First-principles data

compound & system & method & remark & ε_vert(+3→+4) − E_VBM(a-In3GaZn2O8) [eV] & relaxation energy after the vertical transition from charge +3 to +4 [eV] & mass-weighted atomic displacement on charge capture or emission, ΔQ (+4/+3) [amu^½ Å] \\
\hline
interstitial C near the interface of amorphous HfO2 on amorphous In3GaZn2O8 & 0.9 Å into the amorphous In3GaZn2O8 from interface 2, bonded to 3 O at charge +4, bonded to 1 In + 2 O at charge +2 & HSE06 & one site in one model; one charge is only metastable; includes a wider rearrangement of the stack; not converged with the cell's size; its depth differs with its charge; this method missed its lab check; includes rebonding & 1.26 & 3.14 & 16.2 \\